DFT results

According to RPBE ΔSCF on r2SCAN+rVV10 geometries, a surface Ir atom (bonded to 9 Ir, and to S of the adsorbate; 0.1 Å above the adsorbate-free surface's top heavy atom; one of 3 alike) beside reacted COS (split into CO (on Ir) and S (on Ir)) on bare Ir(111) surface (coverage 0.98 per nm²) (remark: its lab check passed, but had no case like this; other products may be lower) has a BE(Ir 4f7/2) relative to the Fermi edge with single-line experimental calibration of 60.53 eV and an E_B(Ir 4f7/2) − E_B(substrate Ir 4f7/2) of -0.28 eV.